Computed values

TiSiO4 in F-43m; r2SCAN meta-GGA; mean atomic volume 20.5 Å³ per atom
SrScAg2 intermetallic in P4/mmm; r2SCAN meta-GGA (remark: doubtful: the average over energy may be far from the value at the Fermi level itself, and can even change the other way); electronic DOS in a window of about ±0.2 eV centered on the Fermi energy 0.798 states/eV per atom
Ni2B in I4/mcm, at 6 GPa; r2SCAN meta-GGA; electronic DOS in a window of about ±0.2 eV centered on the Fermi energy 0.568 states/eV per atom
RbZnAlBr6 (rubidium zinc aluminum bromide) in P312; r²SCAN+D3(BJ)+SOC (remark: doubtful); directional harmonic mean hole mass ⟨1/mh*⟩⁻¹ 1.968 m₀
Cd3Hg3SeTe5 in Pmm2; PET-OMat-S+D3(BJ) (machine-learned potential); formation energy per atom -0.23 eV atom⁻¹
Pd2Ag3 in R-3m; PET-OMat-S (machine-learned potential); second-order elastic constant C44 32.90 GPa; polycrystalline Poisson's ratio ν (Hill average) 0.345; aggregate compressional wave velocity VP 3.961 km s⁻¹; polycrystalline shear wave velocity 1.927 km s⁻¹; Debye characteristic temperature from elastic data 252.5 K
Ru2Rh intermetallic in I4/mmm; r²SCAN+SOC; electronic DOS in a window of about ±0.2 eV centered on the Fermi energy 0.944 states/eV per atom; Fermi-surface average of vF 5.444 10⁵ m/s
HfIrAl in F-43m; DFT (PBEsol); electronic DOS in a window of about ±0.2 eV centered on the Fermi energy 1.774 states/eV per atom; Fermi-surface average of vF 1.890 10⁵ m/s